r2SCAN+U run on ZnNi2GeO5 (space group C2) finished: computed smallest valence-to-conduction band separation at the same k-point = 0.93 eV
r2SCAN+rVV10 run on AuVSe2 (space group P2_1/m) finished: formation energy = -0.58 eV per atom
DFT-r2SCAN run on TiPtGa (space group P6_3/mmc) finished: atomic volume = 15.3 A^3/atom
DFT-r2SCAN run on Ca2MnAlSi2 (space group P-3m1) finished: formation energy = -0.36 eV per atom